At the r²SCAN level, substitutional Ni on the Ga site at a mixed-type threading dislocation with b = a + c in gallium mononitride in P6₃mc, #186 (Burgers vector 1/3⟨11-23⟩, line along [0001], glide plane (1-100), lowest core structure found, one defect per 10.4 Å of line) shows a nearest-neighbor distance of Ni in bulk, q = 0 of 1.94 Å, a q_Löwdin(Ni), bulk, defect charge 0 of 1.37 e, a Hirshfeld-projected atomic moment of nickel in the bulk for defect charge 0 of 1.85 μB and a relaxation volume in the bulk, charge state 0 of -0.6 Å3.
At the r²SCAN level, interstitial Ni at the core of the basal 90° Shockley partial dislocation with Si core atoms in carborundum in P6₃mc, #186 (4H polytype, Burgers vector 1/3⟨1-100⟩, line along ⟨11-20⟩, glide plane (0001), core structure: glide set, with the double-period reconstruction, one defect per 12.3 Å of line) shows a nearest-neighbor distance of Ni at the dislocation core, charge state 0 of 2.05 Å, a net atomic charge of Ni at the dislocation core from Löwdin population analysis, charge state 0 of 0.61 e, a distance of the lowest-energy site from the dislocation core centre, charge state 0 of 1.5 Å and an excess Voronoi volume, in the undecorated dislocation core, of the lowest-energy site for defect charge 0 of 6.9 %.